Simulation summary

Q: What does r2SCAN on HSE06 geometries give for V(O) in C-type yttrium(III) oxide (charge +1, spin 1/2, about C1 symmetry, nucleus: Y with 5 O at 2.16 to 2.29 Å, 3.71 Å from the atom with the most spin) (remark: hardly checked against measurements for such a metal; the orbital term is left out, and may be large; the isotropic part lacks core polarization)?
A: The ⁸⁹Y isotropic hyperfine coupling constant is -22.7 MHz and the ⁸⁹Y uniaxial hyperfine constant (A∥ − a_iso)/2 is -4.70 MHz.